Simulation summary

- aluminium tantalate [Pc]: DFT-PBE (remark: doubtful: it includes the strain energy of another functional's geometry) energy relative to the Pnc2 structure 14.77 meV/atom